{"formula": "YNiSi₃", "sg": "Cmmm, orthorhombic", "xc": "the RPA on formation and cohesion (on r2SCAN's orbitals)", "ΔEf^RPA [eV/atom]": -0.71, "cohesive energy in the random-phase approximation [eV/atom]": 5.10}
{"formula": "B1 ZnO", "case": "Al interstitial defect", "xc": "a hydrogen-like model (on r2SCAN's band mass)", "remark": "a hydrogen-like estimate", "donor transition level below the conduction band minimum [eV]": 0.01, "deepest defect transition level, from the nearer of the VBM and CBM [eV]": 0.04}
{"formula": "BaMg₅Ge₂", "sg": "Immm, orthorhombic", "xc": "DFT-r2SCAN", "incompressibility [GPa]": 44}
{"formula": "Ca₂ZrSi₄O₁₂", "sg": "P2₁/m, monoclinic", "case": "neutral Si vacancy", "xc": "DFT-r2SCAN", "change in net magnetic moment per vacancy [μ_B]": 0.00}
{"formula": "ZnSnBi₂(211) slab", "sg": "I-42d, tetragonal", "xc": "RPBE", "remark": "relaxed again to a volume 8% larger than its try's", "E_ads(H) from RPBE [eV]": 0.287, "CO adsorption energy using the revised PBE functional of Hammer, Hansen and Nørskov [eV]": -0.09, "H adsorption energy minus CO adsorption energy (RPBE) [eV]": 0.38}
{"formula": "Zr4Co7Ge6", "sg": "Im-3m", "case": "(111) surface", "xc": "DFT-r2SCAN", "r2SCAN molecular adsorption energy of H₂ [eV]": -0.56}
{"formula": "BaTi₂O₅", "sg": "Cmce, orthorhombic", "xc": "DFT-r2SCAN", "incompressibility [GPa]": 102}
{"formula": "rock-salt CrN", "sg": "Fm-3m", "case": "interstitial Cl", "xc": "DFT-r2SCAN", "binding energy of a single interstitial Cl atom [eV]": -10.95, "volume occupied by a single inserted Cl atom [Å³]": 26.2, "Δμ_tot of the cell upon incorporation of a single Cl atom [μ_B]": 0.17}